Computed values

According to r²SCAN, 193Ir Mössbauer spectroscopy of PtIr$_{2}$ (space group I4/mmm) has a chemical isomer shift of Ir relative to iridium metal of -0.13 mm/s.
According to r²SCAN, 193Ir Mössbauer spectroscopy of Ir$_{2}$Mg$_{4}$La (space group P4$_{2}$/mnm) has a chemical isomer shift of Ir relative to iridium metal of 1.51 mm/s.
At the r²SCAN level, 193Ir Mössbauer spectroscopy of InIrSr (space group C2/m) shows a chemical isomer shift of Ir relative to iridium metal of 1.30 mm/s.
According to r²SCAN, 193Ir Mössbauer spectroscopy of Zn$_{6}$PtIrSr$_{2}$ (space group Fm-3m) has a chemical isomer shift of Ir relative to iridium metal of 0.77 mm/s and an Ir quadrupole splitting of 0.00 mm/s.